Calculated properties

1. aluminum nitride, Fe substituting for Al, charge +1, spin 2, about C3v symmetry, nucleus: N with 3 Al at 1.90 to 1.94 Å and 1 Fe at 1.91 Å, 1.91 Å from the atom with the most spin, mean of 3 alike: r2SCAN on HSE06 geometries ¹⁴N quadrupole coupling constant e²qQ/h 0.95 MHz, N↑ − N↓ in the atom's Voronoi cell 0.171 electrons
2. h-boron nitride, antisite N on the B sublattice adjacent to antisite B on the N sublattice, at the measured lattice, charge -1, spin 1/2, about C1 symmetry, nucleus: N with 3 B at 1.43 to 1.47 Å, 2.6 Å from the atom with the most spin: r2SCAN on HSE06 geometries (remark: this charge is never the stable one) ¹⁴N quadrupole coupling constant e²qQ/h -0.83 MHz, N↑ − N↓ in the atom's Voronoi cell -0.002 electrons